[r2SCAN+rVV10] PbZnS2 [Pmn21], at a pressure of 4 GPa: frequency of the lowest Γ-point optical mode (negative values denote imaginary frequencies) = 30.82 cm^-1